a parallel bilayer of MgBr2 on ZrSe2 in AbC AbC stacking, sites lettered from the bottom, anions in capitals, strained to a common lattice / DFT-LDA (remark: not checked against measurements) / computed band gap 0.31 eV
clean GaAs(110) surface, etch step *AsH + HBr(g) → Br (on 1 Ga) + *AsH-H (HBr splitting its H-Br bond; once the site has reacted with 1 HBr), 1.35 nm² slab model / r2SCAN+rVV10 / change in the cell's outward dipole (after the step, with any gaseous product gone, from the surface before the step) -0.13 e Å
diffusion of the pair of substitutional Cu and a vacancy on Al sites in bulk L12 Al3Sc / DFT (PBEsol) (remark: not checked against measurements) / migration barrier 1.16 eV
bare Ag(111), ordered monolayer of the sulfonic acid C6H6O3S (R-SO3H → RSO3* + ½ H2, R = phenyl), 3.47 molecules per nm², 1 per cell / r2SCAN+rVV10 on rev-vdW-DF2 geometries (remark: not checked against measurements) / reaction energy per molecule (from the uncoated surface and the gas, negative if favourable) -1.34 eV / work function of the uncoated surface 4.51 eV
amorphous Ga2O3, H atom (neighbours Ga at 1.55 Å (which has 4 O); nearest O at 2.52 and 2.56 Å) at an O vacancy with one H 3.0 Å away (charge 0; as H on metal; the missing O was bonded to 3 Ga; the metals nearest to the vacant site are Ga at 1.2 Å, Ga at 1.8 Å, Ga at 2.5 Å, Ga at 3.1 Å and Ga at 3.2 Å) / LAK on r2SCAN geometries (remark: a learned potential made the glass; this form is never the stable one in HSE06) / net s spin on the atom (in its PAW sphere) 0.004 electrons
amorphous In-Ga-Zn oxide (In:Ga:Zn = 1:4:1), O atom (of a hydroxyl; neighbours Ga at 1.94 Å (which has 5 O), Ga at 1.95 Å (5 O); H at 0.969 Å; 0.97 Å from the defect) at interstitial H (charge +1; as a hydroxyl; nearest metals Ga at 2.5 Å, Ga at 2.6 Å, Ga at 2.6 Å, Ga at 3.1 Å and Ga at 3.2 Å) / r2SCAN with half a core hole (remark: such values missed their lab check; a learned potential made the glass) / shift of the onset of the O K-edge absorption (relative to the same atom without the defect) 1.18 eV / shift of the centroid of the O K-edge absorption (relative to the same atom without the defect) 0.89 eV
bare (1̄11)-oriented monoclinic ZrO₂ surface, ordered monolayer of the sulfonic acid C4H10O3S (R-SO3H → RSO3* + H*, R = butyl, H* on a surface anion), molecules packed at 2.25 per nm², 1 to a cell / rev-vdW-DF2 / number of gauche bonds in the tails 0 per cell / mean number of bonds to the surface 2 per molecule / mean bond length from the molecule's O to the surface's Zr 2.26 Å
a-In-Ga-O (cation ratio In:Ga = 1:2), In atom (with a share of the trapped electrons; neighbours O at 2.12, 2.19 and 2.28 Å; H at 2.18 Å; nearest metal In at 2.87 Å; 2.06 Å from the defect) at an O vacancy holding one H (charge -1; as H on metal; the missing O was bonded to 1 In and 2 Ga; nearest metals Ga at 1.8 Å, In at 2.1 Å, Ga at 2.4 Å, In at 3.0 Å and Ga at 3.6 Å) / HSE06 ΔSCF on r2SCAN geometries (remark: not checked against measurements; a learned potential made the glass; it may ionize in a larger cell; metals trap two of the electrons, and in HSE06 such forms are almost never as stable as charge +1; without the cell's charged background, about 0.2 eV higher per unit of positive charge) / core-level In 3d binding-energy shift (relative to its element's mean in the defect-free film) -0.75 eV
hexagonal tantalum disilicide (P6₂22), free-standing (0001) nanofilm (thickness 1.09 nm), 5-layer slab / PBEsol on rescaled r2SCAN geometries / density of states at the Fermi level 0.755 states/(eV atom)
Nb substituting for one Ru atom at a depth of 2.1 Å in Al/Ru-terminated RuAl(110) / r2SCAN+rVV10 on rescaled rev-vdW-DF2 geometries (remark: the same calculation in rev-vdW-DF2 missed its lab check on pure metals; the slab may have a lower magnetic state) / substitution energy (Nb taken from solid Nb, Ru returned to solid Ru) -0.44 eV / segregation energy (from the like site 4.2 Å deep, negative if this site is favored) -0.93 eV
the reaction RhCp(CO)2* → RhCp(CO)* + CO* on Rh(211) precovered with 7.3 CO per nm², 1.78 nm² cell / rev-vdW-DF2 / Rh-C distance in the transition state (breaking bond) 2.52 Å / magnitude of the transition state's imaginary frequency (rigid slab) 222 cm-1 / net Bader charge on the adsorbate in the transition state -0.21 e / zero-point correction to the forward barrier -0.02 eV
dicobalt hexacarbonyl tert-butylacetylene adsorbed on bare TiN(111), ending in Ti, molecular adsorption, coverage 0.68 nm⁻² / rev-vdW-DF2 (remark: the same calculation in r2SCAN+rVV10 missed its lab check; partly dissociated, with a bond stretched by over 18%; at best metastable, as a reacted form is lower in r2SCAN+rVV10) / adsorption energy (negative if bound) -13.00 eV
ordered Hf₀.₅Zr₀.₅O₂ (Pc), vacancy-La pair (V_{O}–La_{Hf}), polar orthorhombic phase, Hf and Zr in alternate (001) planes, charge -1, on the O site with 2 Hf at 2.04 to 2.13 Å and 1 Zr at 2.17 Å, atom: Zr with 6 O at 2.06 to 2.30 Å, 2.2 Å from the defect / DFT (r2SCAN) (remark: the vacancy's electrons may be shared out unevenly) / Bader charge of Zr (ground state) 2.09 e / change in the Bader charge of Zr (from the perfect crystal) -0.58 e
Si DB backed by three Si atoms near the Si(001)/Al₂O₃ interface, 0.5 Å into the Si from interface 2, the lower (001) face of Si against Al2O3, total charge 0, reaction: Si• + NH3 → Si-NH2 + H / LC-ωPBE (remark: one path at one site in one model; the bonds that change differ from those named; the end is hardly a minimum; the products have a lower arrangement; not checked against measurements) / energy of the final state relative to the neutral dangling bond alone and NH3 in the gas 0.76 eV
silicon, Pt-Bi pair (Pt_{Si}–Bi_{Si}), global-minimum configuration found for each charge state / hybrid DFT (HSE06) (remark: the spin is unsure) / relaxation volume (charge +1, Fermi level at the valence band top) 13.7 Å³ / relaxation volume (charge +1, Fermi level at the conduction band bottom) 10.9 Å³ / slope of the formation energy with tensile biaxial strain in the (001) plane (charge +1, Fermi level at the valence band top) -106 meV/% / slope of the formation energy with tensile strain under uniaxial stress along [110] (charge +1, Fermi level at the valence band top, minimum over orientations) -110 meV/% / slope of the formation energy with tensile strain under uniaxial stress along [110] (charge +1, Fermi level at the valence band top, maximum over orientations) 11 meV/%
a-In–Ga–Zn–O with cation ratio In:Ga:Zn = 4:1:1, In atom (neighbours O at 2.08, 2.08, 2.12, 2.13 and 2.34 Å; nearest metal In at 2.94 Å; 2.32 Å from the defect) at an O vacancy (charge +2; the missing O was bonded to 3 In; nearest metals In at 2.3 Å, In at 2.4 Å, In at 2.8 Å, In at 3.6 Å and In at 3.6 Å) / r2SCAN ΔSCF (remark: not checked against measurements; a learned potential made the glass; includes a lasting rearrangement of the glass; without the cell's charged background, about 0.2 eV higher per unit of positive charge) / core-level In 3d binding-energy shift (relative to its element's mean in the defect-free film) 0.56 eV
F⁻-induced Si–Ge bond scission in the SiGe model cluster Si(GeH₃)(OH)F-GeH₃ in water, 3 extra explicit H2O, [etchant] = 1 M, associative pathway / ωB97M-V/SMD//B3LYP-D4 (remark: this method missed its lab check; the change with temperature is unreliable; ωB97M-V's barriers for Ge and SiGe are far above those from measured etch rates) / Gibbs energy barrier at 80 °C (largest rise from the reactants or any minimum reached first) 36.8 kJ/mol / log10 of the Eyring rate per bond in s⁻¹ (80 °C, 1 mol/L of etchant) 7.4
dissociation of adsorbed SiH₄ into SiH₃* and H* on the Co/Si-terminated (100) surface of CoSi at an EtCp precoverage of 1.9 nm⁻², lateral cell area: 1.56 nm² / harmonic transition-state theory on rev-vdW-DF2 (remark: this method missed its lab check on clean surfaces' barriers; it may split as it lands; the saddle has no imaginary mode on a rigid slab; the saddle is mainly another motion than the bond's breaking) / log10 of the forward rate constant in s⁻¹ (200 °C) 11.3 / log10 of the forward rate constant in s⁻¹ (300 °C) 11.4 / log10 of the forward rate constant in s⁻¹ (400 °C) 11.5
gas-phase protolysis TaH(NH2)2Cp2 + NH3 → Ta(NH2)3Cp2 + H2 / ωB97M-V//ωB97X-D3(BJ) / Eckart tunneling factor at the highest transition state (100 °C) 2.6 / Eckart tunneling factor at the highest transition state (200 °C) 1.8 / Eckart tunneling factor at the highest transition state (300 °C) 1.5 / Eckart tunneling factor at the highest transition state (400 °C) 1.3
a-Ga-Zn-O (cation ratio Ga:Zn = 5:1), O atom (bonded to 3 Ga; 3.94 Å from the defect) at interstitial H (charge -1; as a hydroxyl; nearest metals Zn at 2.5 Å, Ga at 2.5 Å, Zn at 2.6 Å, Ga at 2.8 Å and Ga at 3.0 Å) / DFT (r2SCAN) (remark: not checked against measurements; a learned potential made the glass; metals trap two of the electrons; without the cell's charged background, about 0.2 eV higher per unit of positive charge; with the core hole its sign may differ) / initial-state O 1s binding-energy shift (relative to its element's mean in the defect-free film) -0.20 eV / initial-state O 1s binding-energy shift (relative to the same atom without the defect) -0.06 eV
indium(III) phosphide, H-P pair (Hᵢ–P_{In}), charge +1, atom: In with 4 P at 2.54 to 2.65 Å, 4.1 Å from the defect / HSE06 ΔSCF on r2SCAN geometries (remark: such values missed their lab check, which had only other elements; one k-point can split like atoms by about 0.3 eV) / core-level In 3d binding-energy shift (relative to the perfect crystal) 0.37 eV
bare hexagonal La2O3(0001), F atom (in C4F3; bonded to C; F-C 1.36 Å; one of 2 alike) of reacted hexafluorobutadiene (split into 3 × F (on La) and C4F3 (on La and O)), coverage 0.83 per nm² / r2SCAN ΔSCF on r2SCAN+rVV10 geometries (remark: not checked against measurements; other products may be lower; a little less sure, as it converged slowly) / core-level F 1s binding-energy shift (relative to F bonded to C in gaseous C4F6, a weighted mean over 6 such atoms) -2.82 eV / final-state (screening) part of the F 1s shift (relative to F bonded to C in gaseous C4F6, a weighted mean over 6 such atoms) -1.43 eV
gas-phase conversion of MoO₂Cl₂ to MoO₂BrCl via protonolysis by HBr with release of HCl / transition-state theory with Eckart tunneling on PBE0-D3(BJ)//ωB97X-D3(BJ) (remark: the same calculation in ωB97M-V missed its lab check on rates) / log10 of the rate constant in cm³ molecule⁻¹ s⁻¹ (100 °C, high-pressure limit) -19.5 / log10 of the rate constant in cm³ molecule⁻¹ s⁻¹ (200 °C, high-pressure limit) -18.2 / log10 of the rate constant in cm³ molecule⁻¹ s⁻¹ (300 °C, high-pressure limit) -17.3 / log10 of the rate constant in cm³ molecule⁻¹ s⁻¹ (400 °C, high-pressure limit) -16.7
a-In–Ga–Zn–O with cation ratio In:Ga:Zn = 1:2:1, Zn atom (bonded to 4 O; 3.91 Å from the defect) at interstitial H (charge -1; as H on metal; nearest metals Ga at 1.6 Å, Ga at 1.8 Å, Ga at 2.8 Å, In at 3.0 Å and Ga at 3.2 Å) / HSE06 on r2SCAN geometries (remark: such values missed their lab check; a learned potential made the glass; usually not the lowest form at this charge) / quadrupole coupling C_Q of ⁶⁷Zn -18.9 MHz
amorphous WO3, reaction W-O + H2S → W-SH + H-O of one molecule with one W-O bond, lowest found in a search over such bonds / r2SCAN+rVV10 (remark: barely checked against measurements; a learned potential made the glass; its cells are open ones, with large voids; probably about 0.2 eV too low, to judge by coupled cluster on molecules; the search is unsure in glasses with a metal; the attacked bond doesn't fully break) / transition-state energy (relative to the free gas and the empty glass) -0.28 eV
heavily B-doped Si₃Ge (P-4m2) with 1.04% substitution on the Si sublattice (3.8×10²⁰ cm⁻³), ordered alloy, periodic neutral dopants, site beside 4 Si, r2SCAN lattice of the undoped material, site symmetry -42m, SOC not included / DFT (r2SCAN) (remark: the same calculation in HSE06 missed its lab check; another form is close in energy, and other methods may prefer it) / optical effective mass (undoped host with as many holes in rigid bands) 0.324 m_e / unscreened plasma energy (undoped host with as many holes in rigid bands) 1.27 eV
sinoite (disilicon dinitride oxide), P-P pair (P_{Si}–P_{Si}), charge +1, spin 1/2, about C1 symmetry, nucleus: Si with 1 O at 1.61 Å and 3 N at 1.71 to 1.75 Å, 3.01 Å from the atom with the most spin / r2SCAN on HSE06 geometries (remark: this charge is never the stable one; the isotropic part lacks core polarization) / isotropic ²⁹Si hyperfine coupling a -16.9 MHz / axial ²⁹Si hyperfine coupling b (A∥ = a + 2b) -1.66 MHz
Ca/Nb co-doped tetragonal HfO₂ (P42/nmc) with 6.25% Ca and 12.5% Nb on the cation sites, no applied stress, one SQS realization with cell contents Hf₂₆Nb₄Ca₂O₆₄ / r2SCAN+rVV10 (remark: not checked against measurements; the tetragonal cell is distorted, and is tetragonal only on average; the cell is held, and may deform if free) / mean optical permittivity 4.81
Si2H6 adsorbed on bare Cu(100), coverage 0.99 per nm², intact / r2SCAN+rVV10 (remark: at best metastable, as a reacted form is lower in r2SCAN+rVV10) / deformation energy of the surface 0.14 eV / deformation energy of the adsorbate 2.69 eV / interaction energy of the deformed adsorbate and surface -4.07 eV / nonlocal dispersion term of the adsorption energy -0.45 eV
SiOₓ glass (x = 1.5, simulated as Si₄₄O₆₆), one NH3 molecule, at one cell's bottleneck, in a ring of 9 Si and 6 O atoms, centred 1.85 Å from the nearest atom of the undisturbed glass, closest contact H to O 1.90 Å / transition-state theory on r2SCAN+rVV10 (remark: not checked against measurements; the glass is a bond-switching model; may hold only below about 10^3 Pa; for the intact gas, which may also react with the glass; uncertain by an order of magnitude or more; a real film may be far more permeable) / log10 of the permeability in mol/(m s Pa) (that cell's, dilute gas, 25 °C) -30.3
Mg at the (101̄3)[12̄10] symmetric tilt grain boundary of hcp Ru, solute coverage of one atom per 0.67 nm² / DFT (PBEsol) (remark: the same calculation in r2SCAN missed its lab check) / segregation energy from a substitutional site in bulk Ru (negative if bound) (most stable site) -0.68 eV
bulk GaSb (F-43m) in which 3.12% of the gallium sites are occupied by beryllium (impurity density 5.5×10²⁰ cm⁻³), ordered array of charge-neutral dopants, undoped lattice constants from r2SCAN+rVV10 / DFT (r2SCAN) (remark: not checked against measurements) / change from spin-orbit coupling in the Fermi level's depth in the band (undoped host with as many holes in rigid bands) 0.173 eV